Simulation summary

With DFT (r2SCAN), we obtain for SrThOs2Ir2Si4 in P-4m2 a formation enthalpy of -0.9 eV/atom.

Calculations on C6 Mo1 Nb3 Ti2 in C2/m with DFT (r2SCAN) yield an atomic volume of 11 A^3/atom.

With r2SCAN+rVV10, we obtain for In3 Na2 Sc1 Te6 in R-3m a magnetic moment of 0.0 μB per atom.

With DFT (PBEsol), we obtain for Co2Be2Si in I4/mmm a density of 6.01 g/cc, a decomposition energy (negative if stable) of 45 meV per atom and a density of states at the Fermi energy of 0.50 per eV per atom.

With hybrid DFT (HSE06), we obtain for Be4 Ge1 Te5 in P3m1 a calculated smallest direct gap of 1.97 eV.

Calculations on O1 Rb5 in P4/mbm (spin-orbit: if heavy) with DFT (r2SCAN) yield a r2SCAN square-wire resistivity ρ (w = 8 nm, T = 300 K, any SOC correction included) of 28.5 micro-ohm cm.

Calculations on Ge1 Nb1 P4 Si1 in R3m with r2SCAN+D4 (remark: the magnetic order is undecided) yield a maximum local moment m_max of 0.32 μ_B, a magnetization of 0.05 T, a modulus of the electron spin polarization P(E_F) of 41 % and an energetic preference for ferromagnetism over the lowest-lying alternative ordering of 2.3 meV per magnetic atom.

With DFT (r2SCAN), we obtain for the (01-12) facet of Ga2 O6 Rh1 Sc1 in R-3m (remark: perhaps lowered by a distortion) a surface energy of 1.5 J/m2.

With DD-r2SCANH with spin-orbit coupling, we obtain for La1 O6 Sb1 Sn1 in P312 a calculated electronic band gap of 6.3 eV.

With DFT (r2SCAN), we obtain for In3 S4 in P-3m1 a density of 4.29 g/cc, a cohesion energy of 3.34 eV/atom and a density of states at the Fermi energy of 0.45 per eV per atom.

With r2SCAN+D4, we obtain for BiAsO3 in P21 a density of 7.23 g/cc and a decomposition energy (negative if stable) of 17 meV per atom.

Calculations on chalcopyrite AgGaTe2 (temperature: 600, bands: hse06, carriers: electrons, doping: 19) with perturbation theory (r2SCAN) yield an ε_∞ used in AMSET of 9.9.

Calculations on chalcopyrite BeGeP2 with DFT (r2SCAN) yield a formation enthalpy of -0.3 eV/atom.

With r2SCAN+rVV10, we obtain for the (11-20) facet of As2 Hf1 Ta1 in P-6m2 a work function Φ of 4.4 eV.

With DFT (r2SCAN), we obtain for In2 Sb4 Te1 in R-3m a second-largest principal plasma energy ħω_p as a fraction of the largest of 1, a total solar absorptance of a smooth, flat surface of 27 %, a visible light transmittance of a film 10 nm thick of 16 %, a −ε_1/ε_2 at 350 nm of 1.57, a reflectance (350 nm) of 74 % and a reflectance difference between polarizations at 350 nm of 1 points.

Calculations on In2 O6 Sn1 Ta2 in R-3 with r2SCAN+rVV10 yield a magnetic moment of 0.0 μB per atom.

With DFT (r2SCAN), we obtain for Ag1 Br1 Cl2 Tl2 in Cmmm a formation enthalpy of -0.9 eV/atom.

Calculations on KNa3Ta4Si8O28 in P1 with at 0 K, r2SCAN yield a maximum r_ij^S of 0.64 pm/V, a maximum ratio of clamped n³r to the dielectric constant in the field direction of 0.26 pm/V and a maximum clamped electro-optic figure of merit n³r of 3.4 pm/V.

With r2SCAN+rVV10, we obtain for Se4 Y3 in C2/m a bulk modulus K of 52 GPa.

With DFT (r2SCAN), we obtain for Ag2 Hg1 in Immm a density of 12.31 g/cc, a decomposition energy (negative if stable) of 29 meV per atom, a cohesion energy of 2.04 eV/atom and a density of states at the Fermi energy of 0.29 per eV per atom.

With r2SCAN+U, we obtain for Ag1 Mg2 O12 Pb2 V3 in I41/acd an atomic volume of 13 A^3/atom.

Calculations on SrPb3Cu8O8 in P-1 with r2SCAN+U yield a formation enthalpy of -1.0 eV/atom.

With r2SCAN+rVV10, we obtain for the (01-12) facet of Cu3 Ge1 In6 Se13 Tl1 in R3 a surface energy of 0.5 J/m2.

Calculations on O4 Pt2 W1 in C2/c with DFT (r2SCAN) yield a formation enthalpy of -1.4 eV/atom.

With HSE06+D3, we obtain for ZnCl2 in Ibam a magnetic moment of 0.0 μB per atom.

With DFT (r2SCAN), we obtain for Al1 Ga1 Zn2 in P4/mmm a magnetic moment of 0.0 μB per atom.

With phonons alone in r2SCAN, at 300 K, we obtain for Ni4Be3Si2 in R-3m an electron MFP at 300 K from r²SCAN of 13.0 nm.

Calculations on In1 Se1 in Pnnm (temperature: 300) with derived from AMSET without the carriers' screening of phonons (r2SCAN's bands fitted to HSE06's, with spin-orbit coupling), and from the phonons' Boltzmann equation (r2SCAN+rVV10) yield a figure of merit zT at 600 K and optimal electron doping, with κ_l scaled from its 300 K value of 0.3.

With r2SCAN+rVV10, we obtain for Mg4Sb2S7 in P-1 (no spin) a calculated smallest direct gap of 1.32 eV.

With r2SCAN, intrinsic part, bands filled at 300 K, we obtain for C6 Hf1 Nb2 Ta9 in Cm an unconventional spin Hall conductivity (r²SCAN, spin polarisation along the spin flow) of 319 ħ/e S/cm and a spin-Hall conductivity (SHC) at the r²SCAN level of -911 ħ/e S/cm.

With r2SCAN+rVV10 with the gap of HSE06, with independent particles, we obtain for 3R-MoS2 in R3m an imaginary refractive index k of the film at 365 nm of 2.35 and a real part of the film's complex refractive index at 365 nm of 3.87.

With r2SCAN+rVV10, we obtain for half-Heusler TiNiSb a bulk modulus K of 138 GPa.